We ran HSE on Ga8C4S2TeSe (Imm2) and found that its calculated band gap is 0.00 eV.

We ran r²SCAN on FrKMnF5 (Pmmm) (shear strain of +1.8% between the [001] and [100] directions) and found that its net spin moment is 0.00 μB per atom.

We ran MACE-MPA-0 (machine-learned potential) on InB7P6As2 (P3m1) and found that its lowest optical-branch frequency at the BZ center (negative for an imaginary mode) is 23.26 1/cm.

We ran HSE on PbSnS2 (Amm2) (using the PbSnSe2 cell parameters) and found that its conduction-band effective mass is 0.19 m0.

We ran HSE on Sr2LuBiO6 (C2/m) and found that its length of lattice vector a is 10.18 angstrom, its b is 5.916 angstrom, its unit-cell parameter c is 5.928 angstrom, its mass density is 7.458 g cm⁻³, its avg. NN distance r_NN is 2.180 angstrom and its β (conventional cell) is 125.2 degrees.

When HfPdSb (P-62m) is calculated with rMS-RPBEl, the atomic volume is 19.3 Å³/atom.

We ran PBEsol+DMFT on La2CrCu3P4 (P-4m2) and found that its largest persistent d-electron local moment in the paramagnet is 4.004 μB and its largest instantaneous d-shell magnetic moment is 4.137 μB.

When MoSn2SSe5 (P3m1) is calculated with PBEsol+DMFT, the largest persistent d-electron local moment in the paramagnet is 0.926 μB, the largest instantaneous d-shell magnetic moment is 2.074 μB and the m*/m_band is 1.803.

We ran PBEsol+D3 on SiNH6F (R3m) and found that its calculated smallest valence-to-conduction band gap at the same k-point is 4.742 eV.

We ran r2SCANh on CsRbNa2Cd2O4 (C2) and found that its calculated band gap is 2.53 eV.

We ran GGA-PBEsol on Heusler Co2FeIn and found that its elastic constant C12 is 159.1 GPa, its elastic constant C44 is 99.34 GPa, its highest spin moment of any atom is 2.795 μB, its Poisson's ratio from the Hill-averaged bulk and shear moduli is 0.336, its longitudinal wave velocity of the polycrystalline aggregate is 5.419 km s⁻¹ and its transverse wave speed c_T in a polycrystalline solid is 2.695 km s⁻¹.

When Nb2TiTaC4 (P3m1) is calculated with RPA@r2SCAN, the ΔH_f is -0.18 eV atom⁻¹.